DFT results

Compound & System & Functional & Remark & Result \\
\hline
H-terminated Si(100)-(2×1), one H per dimer atom & etch step (*Si)2Si(OH)2 + H2O(g) + H2O(g) → (*Si)Si(OH)3 + *SiH + H2O(g) (H2O breaking the Si-Si back bond, with a second H2O as the proton's relay; once the site has reacted with 1 H2O), 1.18 nm² supercell & r²SCAN+rVV10 & not checked against measurements & co-adsorption energy of both molecules before reaction (negative if bound) -1.06 eV; reaction energy (from the separated reactants to the separated products) -0.91 eV; reaction energy (from the separated reactants to the adsorbed products, before desorption) -1.20 eV; desorption energy of the gaseous product 0.30 eV \\
slab of Ge(111) whose top-layer atoms are each capped with one Cl & etch step (*Ge)3GeCl + H2O(g) + H2O(g) → (*Ge)3Ge(OH) + HCl(g) + H2O(g) (H2O replacing Cl, with a second H2O as the proton's relay), cell area 1.25 nm² & r²SCAN+rVV10 & not checked against measurements & co-adsorption energy of both molecules before reaction (negative if bound) -0.50 eV; reaction energy (from the separated reactants to the separated products) 0.52 eV; reaction energy (from the separated reactants to the adsorbed products, before desorption) -0.18 eV; desorption energy of both gaseous products 0.70 eV \\
SiO$_2$(101) surface (α-cristobalite) bearing 4.9 OH/nm² as single silanols & reaction O-MoOCl3* + H2O + H2O → O-MoOCl2(OH)* + HCl + H2O (co-reactant's ligand exchange; following O-H* + MoOCl4 → O-MoOCl3* + HCl; the grafted Mo is bonded to one O of the surface), 1.63 nm² supercell & r²SCAN+rVV10 & not checked against measurements & co-adsorption energy of both molecules before reaction (negative if bound) -1.55 eV; reaction energy (from the separated reactants to the separated products) 0.27 eV; reaction energy (from the separated reactants to the separated products, at the best site found) -0.12 eV \\
Si$_{0.5}$Ge$_{0.5}$(100)-(2×1) with its dimer atoms each bearing one H & etch step (*Si)GeF3 + HF(g) + H2O(g) → *SiH + GeF4(g) + H2O(g) (HF breaking the last Ge-Si back bond, with H2O as the proton's relay; once the site has reacted with 2 HF), site with one Ge atom initially bonded to three F (1.72, 1.74, 1.74 Å) and one Si (2.39 Å), 1.22 nm² surface cell & rev-vdW-DF2//r²SCAN+rVV10 & not checked against measurements; one random arrangement of the alloy & co-adsorption energy of both molecules before reaction (negative if bound) -0.81 eV; reaction energy (from the separated reactants to the separated products) 0.36 eV; reaction energy (from the separated reactants to the adsorbed products, before desorption) 0.38 eV; desorption energy of both gaseous products -0.02 eV \\